We ran DFT (r2SCAN) on rhombohedral lithium strontium niobium oxide LiSr3NbO6 [R-3c, rhombohedral] and found that its Frohlich binding (hole) is 372 meV and its Frohlich binding (electron) is 249 meV.